Calculated properties

With r2SCAN+rVV10, we obtain for a t-Hf₀.₅Zr₀.₅O₂ (001) slab in vacuum (P42/nmc, 8 cation layers) (indices in the a, b, c = 3.6, 3.6, 5.2 Å setting, Hf/Zr alternating plane by plane, adsorbate-free) (remark: not checked against measurements) a surface excess stress parallel to the cell edge of length 5.06 Å (positive values indicate tension) of 2.10 N/m, a surface stress ⊥ 5.06 Å cell edge (+ tensile, − compressive) of 2.20 N/m and a magnitude of the surface shear stress along the 5.06 Å cell edge of 6.02 N/m. With r2SCAN+rVV10, we obtain for a free-standing (100) film of 6 cation layers cut from polar orthorhombic (Pca21) ZrO2 (polar axis c, bare) (remark: not checked against measurements) a surface excess stress parallel to the cell edge of length 5.06 Å (positive values indicate tension) of 0.77 N/m, a surface stress ⊥ 5.06 Å cell edge (+ tensile, − compressive) of 0.79 N/m and a magnitude of the surface shear stress along the 5.06 Å cell edge of 5.51 N/m.